Formula  Symmetry  Case  Functional  Remark  Result
Mn2RuSn(110) slab  F-43m  4.3 Å thin film  r2SCAN  -  density of states N(E) averaged over approximately E_F ± 0.2 eV 0.522 states/eV per atom; spin polarization ratio near the Fermi energy 12.76 %; largest single-site spin moment (m_max) 3.971 Bohr magnetons
CrCo5Al4  P4/mmm  -  HSE06  -  density of states N(E) averaged over approximately E_F ± 0.2 eV 0.163 states/eV per atom; spin polarization ratio near the Fermi energy 45.99 %; largest single-site spin moment (m_max) 1.646 Bohr magnetons
Pd5Ge(110) slab  C2/m  8.9 Å thin film  r2SCAN  -  density of states N(E) averaged over approximately E_F ± 0.2 eV 0.580 states/eV per atom
Sr2FeAuO6  R-3  (11-20) surface, 8.4 Å film  PBEsol  not the ground state  density of states N(E) averaged over approximately E_F ± 0.2 eV 0.399 states/eV per atom; spin polarization ratio near the Fermi energy 72.51 %; largest single-site spin moment (m_max) 2.237 Bohr magnetons
MgPd8  I4/mmm  (100) surface, 16.5 Å film  vdW-DF3-opt1  -  density of states N(E) averaged over approximately E_F ± 0.2 eV 1.359 states/eV per atom
YScRhPt  P4mm  -  HSE12s  doubtful  density of states N(E) averaged over approximately E_F ± 0.2 eV 0.497 states/eV per atom; ⟨v_F⟩ 5.919 10⁵ m/s
Hf2TaRu  P4/mmm  -  r2SCAN+SOC  -  density of states N(E) averaged over approximately E_F ± 0.2 eV 0.856 states/eV per atom; ⟨v_F⟩ 4.315 10⁵ m/s
CaPb  P4/mmm  (110) surface, 20.1 Å film  r2SCAN+SOC  -  density of states N(E) averaged over approximately E_F ± 0.2 eV 0.421 states/eV per atom
YAu2Al2(100) slab  I4/mmm  6.1 Å thin film  HSE06  -  density of states N(E) averaged over approximately E_F ± 0.2 eV 0.552 states/eV per atom
AuAg4  -  (110)-oriented slab, film thickness ~9 Å, {210}-oriented with respect to the parent cubic axes  HSE06  -  density of states N(E) averaged over approximately E_F ± 0.2 eV 0.234 states/eV per atom
CaAu2GaGe  P4/nmm  -  r2SCAN+SOC  -  density of states N(E) averaged over approximately E_F ± 0.2 eV 0.380 states/eV per atom
CoAu3Al6  P3m1  -  PBEsol  -  density of states N(E) averaged over approximately E_F ± 0.2 eV 0.208 states/eV per atom; modulus of rigidity (Hill average) 55.16 GPa; Young's modulus (Voigt–Reuss–Hill average) 144.7 GPa; stiffness matrix element C11 199.1 GPa; stiffness matrix element C12 106.4 GPa; stiffness matrix element C13 75.00 GPa